Calculated properties

Within r²SCAN, monoclinic Al1 B3 N3 Sb1 (Pm) is found to have an avg. 1NN shell distance (B site) of 1.548 angstrom.
Within MN12-SX, Sr2CaMgCl8 (Cmmm) (+2% biaxial strain in the (100) plane) is found to have a computed direct band gap of 5.743 eV.
tetragonal Au5 Ni1 Sb1 (P4/mmm) was studied in LDA (VWN), where its N(E) within ~0.2 eV of E_F equals 0.540 states/eV per atom.
Within HSE06+D3, rhombohedral C1 S14 (R-3m) is found to have a CBM effective mass of 0.67 mₑ.
Within PBEsol+DMFT, V5Te2 (I4/mmm) (on the lattice of V5Se2) is found to have a maximum dynamically screened moment of a d shell in the paramagnetic state of 0.259 μ_B, a largest instantaneous d-electron local moment of 1.904 μ_B and a ratio of the quasiparticle effective mass to the band mass of 1.273.
tetragonal Cu2 Lu1 Mg1 (P4/mmm) was studied in r²SCAN, where its average volume per atom equals 17 Å³/atom.
Within PET-MAD-S 1.6 (machine-learned potential), tetragonal Lu1 Mg5 (P4/mmm) is found to have a frequency of the lowest Γ-point optical mode (negative values denote imaginary frequencies) of 91.09 cm^-1.
orthorhombic Al3 Au2 Ga1 Mn2 Rh4 Ti4 (Fmm2) (+3% uniaxial strain along [010], other dimensions held) was studied in r²SCAN, where its computed electronic band gap equals 0.0 eV.
tetragonal Ba1 Cu2 O2 (I4_1/amd) (+3% uniaxial strain along [001], other dimensions held) was studied in r²SCAN, where its computed electronic band gap equals 1.9 eV.
Within HSE, orthorhombic Cd1 Cu2 Se3 Sn1 Te1 (Ama2) (remark: doubtful: it includes the strain energy of another functional's geometry) is found to have a ΔE vs. Cm order of 5.460 meV/atom.
Within r²SCAN, Sn3SiC (Ima2) (at 1 GPa) is found to have a d_max from C to its first coordination shell of 1.672 angstrom and a relative volume change of -1.253 %.
tetragonal O3 Sr1 (P-42_1m) was studied in B1WC, where its computed electronic band gap equals 4.3 eV.
Within GGA-PBEsol, rhombohedral Mg4 Pd1 Zn2 (R-3m) is found to have a computed electronic band gap of 0.0 eV.
rock-salt CdTe (-0.8% uniaxial strain along [001]) was studied in CHGNet 0.3.0 (machine-learned potential), where its E(ε) − E(0) equals 0.139 meV/atom and its uniaxial normal stress (compression negative) equals -0.121 GPa.
Within HSE06+BSE, orthorhombic Al2 Cd1 O4 (Imma) (+4.5% biaxial strain in the (001) plane) is found to have a n_BSE(589 nm) of 1.919.
cubic In12 Mn1 (Im-3) (at 2 GPa) was studied in vdW-DF-cx, where its N(E) within ~0.4 eV of E_F equals 0.510 states/eV per atom, its spin polarization near the Fermi level equals -18.81 % and its highest spin magnetic moment among all atomic sites equals 3.568 μ_B.
TaNb2Mo3 (P2/m) was studied in r²SCAN, where its length of lattice vector a equals 2.822 angstrom, its length of lattice vector b equals 4.487 angstrom, its lattice parameter c equals 7.910 angstrom, its ρ_calc equals 10.86 g/cm^3, its mean nearest-neighbor separation equals 2.760 angstrom and its interaxial angle β in the conventional cell equals 90.64 degrees.
tetragonal Ba2 Mo1 O5 (I4mm) was studied in DD-r²SCANH, where its computed electronic band gap equals 6.0 eV.
gray As (R-3m) (at 2 GPa) was studied in PBEsol+D3(BJ), where its N(E) within ~0.2 eV of E_F equals 0.069 states/eV per atom.
orthorhombic La1 Ni1 Pt1 Sc1 Zn4 (Amm2) was studied in PET-OMat-S (machine-learned potential), where its average volume per atom equals 18 Å³/atom.
orthorhombic Cd3 Hg1 Se2 Te2 (Amm2) was studied in PET-OMat-S (machine-learned potential), where its frequency of the lowest Γ-point optical mode (negative values denote imaginary frequencies) equals 20.38 cm^-1.
monoclinic Al2 Ga1 Mg2 (P2/m) was studied in PET-MAD-S 1.6 (machine-learned potential) (remark: without LO-TO splitting), where its highest phonon wavenumber at q = 0 (without LO–TO splitting) equals 340 cm^-1.
Within rev-vdW-DF2, trigonal Al1 Ga3 Se3 Te1 (P3m1) is found to have a formation energy from the elements of -0.5 eV/atom.
Within HSE, DyCoGa5 (P4/mmm) is found to have a N(E) within ~0.2 eV of E_F of 0.204 states/eV per atom, a spin polarization near the Fermi level of -4.44 % and a highest spin magnetic moment among all atomic sites of 4.980 μ_B.